Formula, Symmetry, System, Functional, Remark, Result
MgBe2SeS2, Cc, +1.2% uniaxial strain along [001], r2SCAN, -, lowest zone-center optical phonon frequency (negative if imaginary) 95.76 cm⁻¹
TiCoNiAl, F-43m, -, r2SCAN, -, lowest zone-center optical phonon frequency (negative if imaginary) 213.8 cm⁻¹
YZnPtGe2, "F222, no. 22", -, PET-OMat-S (machine-learned potential), -, atomic volume 18.4 Å3/atom
In2Si2S3O3, "P1, no. 1", uniaxial strain ε = -1% along [001], PBEsol, without LO-TO splitting, maximum zone-center phonon frequency (no LO-TO splitting) 856 cm⁻¹
Bi2O2Se, I4/mmm, +4.5% shear strain between [001] and [110], PET-MAD-S 1.6 (machine-learned potential), without LO-TO splitting, maximum zone-center phonon frequency (no LO-TO splitting) 429 cm⁻¹
ZrRh2Pd, "P4/mmm, no. 123", -, HSE06, -, formation energy per atom -0.87 eV/atom
Mg2BiAsO6, "Cmcm, no. 63", -, PBEsol, -, atomic volume 13.1 Å3/atom
Ge4Si3C, Pm, -, MACE-MPA-0 (machine-learned potential), -, formation energy per atom 0.24 eV/atom
Ni4Sn5Ge3, "P-43m, no. 215", uniaxial strain ε = +2.4% along [001], r²SCAN+SOC, -, atomic volume 18.5 Å3/atom
InGa2PSb2, "P3m1, no. 156", under an applied pressure of 2 GPa, LDA, -, mean density of states in a window of roughly ±0.2 eV centred on EF 0.089 states/eV per atom
Mo6AlSi, "Pm-3, no. 200", -, PET-MAD-S 1.6 (machine-learned potential), -, formation energy per atom -0.29 eV/atom
Hg3SSeTe, "Imm2, no. 44", -, r2SCAN, -, formation energy per atom -0.21 eV/atom
ZrRuFePb, "F-43m, no. 216", same cell size and shape as ZrRuFeSn, AM05, -, net spin moment 0.00 μB/atom
NbRuMo4, "Cmmm, no. 65", -, LDA, -, mean density of states in a window of roughly ±0.2 eV centred on EF 0.860 states/eV per atom
SrAl2O4, "Fd-3m, no. 227", -, PBEsol, -, directional harmonic mean hole mass ⟨1/mh*⟩⁻¹ 1.978 m0; Hill shear modulus 34.09 GPa; Young's modulus (Voigt–Reuss–Hill average) 95.43 GPa; stiffness matrix element C11 174.9 GPa; stiffness matrix element C12 149.9 GPa
ZrTiCo2Cu2In2, "P-4m2, no. 115", -, r2SCAN, -, theoretical density 8.512 g/cc; mean nearest-neighbour distance 2.661 Å; a-axis length 4.378 Å; unit cell dimension c 6.247 Å; average Co-site bond length (14 nearest neighbors) 2.868 Å